Crystal	Symmetry	Case	Theory	Shortest Cl-Mo distance [Å]	Displacement of Cl off the lattice site [Å]
Mo	Im-3m	Al-Cl pair (Al on Mo's site and Cl on Mo's site), 108-site supercell, 2.85 Å apart, on lattice sites 3.15 Å apart, sharing 4 host neighbours	r²SCAN	2.51	0.45